SrAgLaIn (P4mm), on the lattice of SrMgLaIn
functional: HSE06 hybrid DFT
DOS within ~0.2 eV of E<sub>F</sub>: 0.643 states/eV per atom

CSi3 (P-6m2), +2.25% biaxial strain in the (0001) plane, other dimensions held
functional: SCAN+rVV10
DOS within ~0.2 eV of E<sub>F</sub>: 0.111 states/eV per atom
energy difference ΔE with respect to the unstrained lattice: 13.10 meV per atom
half-trace of the in-plane stress tensor (compression negative): 6.212 GPa

SrMgCu<sub>2</sub> intermetallic (No. 166)
functional: BLYP
DOS within ~0.2 eV of E<sub>F</sub>: 0.479 states/eV per atom
average band velocity magnitude at E<sub>F</sub>: 6.929 10⁵ m/s

LaPtP (lanthanum platinum phosphide) (No. 187)
functional: HSE06 hybrid DFT
DOS within ~0.2 eV of E<sub>F</sub>: 0.284 states/eV per atom
average band velocity magnitude at E<sub>F</sub>: 3.764 10⁵ m/s

VRe intermetallic (No. 221)
functional: DFT (PBEsol)
DOS within ~0.2 eV of E<sub>F</sub>: 0.482 states/eV per atom
average band velocity magnitude at E<sub>F</sub>: 5.187 10⁵ m/s
isotropic shear modulus μ (Hill approximation): 150.4 GPa
E<sub>Hill</sub>: 388.2 GPa
stiffness matrix element C11: 542.5 GPa
stiffness matrix element C12: 191.7 GPa

Ti<sub>3</sub>Pt<sub>4</sub> intermetallic (No. 139)
functional: optB86b-vdW
DOS within ~0.2 eV of E<sub>F</sub>: 0.762 states/eV per atom

Zr<sub>4</sub>NiSn intermetallic (No. 97)
functional: WC
DOS within ~0.2 eV of E<sub>F</sub>: 1.232 states/eV per atom

La<sub>2</sub>C (lanthanum carbide) (No. 164), cell parameters taken from Y<sub>2</sub>C
functional: HSE06 hybrid DFT
DOS within ~0.2 eV of E<sub>F</sub>: 0.300 states/eV per atom
average band velocity magnitude at E<sub>F</sub>: 3.309 10⁵ m/s

Ta<sub>2</sub>TiSi<sub>2</sub>C<sub>5</sub> (No. 156), -3% (11-20) biaxial strain
functional: rMS-RPBEl
DOS within ~0.2 eV of E<sub>F</sub>: 0.251 states/eV per atom

Sr2ScAlO6 (Fm-3m)
functional: HSE06 hybrid DFT
DOS within ~0.2 eV of E<sub>F</sub>: 0.479 states/eV per atom

Cu<sub>4</sub>Si (copper silicide) (No. 87), uniaxial strain ∥ [001]: +2.25%, transverse dimensions constant
functional: OFR2
DOS within ~0.2 eV of E<sub>F</sub>: 0.266 states/eV per atom
energy difference ΔE with respect to the unstrained lattice: 3.421 meV per atom
uniaxial tensile stress (negative in compression): 4.466 GPa

CuGePAs (No. 160)
functional: N12
DOS within ~0.2 eV of E<sub>F</sub>: 0.340 states/eV per atom
average band velocity magnitude at E<sub>F</sub>: 5.490 10⁵ m/s